[optB88-vdW] tetragonal HfAlC2 (space group P4/mmm), (1 1 0)-oriented surface, 13.5 Å film: DOS near E_F (about ±0.2 eV) = 0.599 states/eV per atom